Computed values

- TaMoSe4, sheet, +2.4% biaxial strain in its plane: SevenNet-l3i5 (machine-learned potential) elastic strain energy 14.17 meV atom⁻¹, mean normal membrane stress (tension positive) 2.695 N/m
- Cu4InGa3O8 (P-3m1), (0001)-plane biaxial strain: +3%, cell clamped out of plane: SevenNet-l3i5 (machine-learned potential) elastic strain energy 17.76 meV atom⁻¹, average in-plane stress (tensile positive) 7.367 GPa
- ordered Ta0.5Nb0.5P (Imm2), +1% [100] uniaxial strain: DFT (PBE) elastic strain energy 1.047 meV atom⁻¹, applied uniaxial stress (σ > 0 for tension) 2.224 GPa
- Cd4Hg4S7Se (Pm), +0.5% biaxial strain parallel to (001): RPBE elastic strain energy 0.320 meV atom⁻¹, average in-plane stress (tensile positive) 0.369 GPa
- W2Mo2Se5Te3 (P3m1), +3.6% [11-20]/[1-100] shear strain: PET-OMat-S+D3(BJ) (machine-learned potential) elastic strain energy 4.985 meV atom⁻¹, shear stress τ 2.117 GPa
- CsKMoF6 (F-43m), +2.4% [111] uniaxial strain: PET-OMat-S (machine-learned potential) elastic strain energy -0.792 meV atom⁻¹, applied uniaxial stress (σ > 0 for tension) -0.176 GPa
- t-tellurium, +0.75% [1-100]/[11-20] shear strain: r2SCAN+D4 elastic strain energy 0.065 meV atom⁻¹, shear stress τ 0.082 GPa
- TiSi (Cmmm), -3.6% uniaxial strain along [001]: DFT (PBEsol) (remark: doubtful) elastic strain energy 10.41 meV atom⁻¹
- zinc-blende GaAs (F-43m), +2% biaxial strain in the (001) plane, other dimensions held: bond-order (force field) elastic strain energy 9.378 meV atom⁻¹, average in-plane stress (tensile positive) 3.181 GPa
- Li4CaB2O6 (Pnnm), +3% biaxial strain parallel to (100): PET-MAD-S 1.6 (machine-learned potential) elastic strain energy 7.211 meV atom⁻¹, average in-plane stress (tensile positive) 3.800 GPa
- FeCoNi2 (Cm), +2% biaxial strain parallel to (001): MEAM (force field) elastic strain energy 7.627 meV atom⁻¹, average in-plane stress (tensile positive) 5.276 GPa
- ZnGeN2 (zinc germanium dinitride) (R3m), +1% [0001] uniaxial strain: MACE-MPA-0+D3(BJ) (machine-learned potential) elastic strain energy 1.025 meV atom⁻¹, applied uniaxial stress (σ > 0 for tension) 2.783 GPa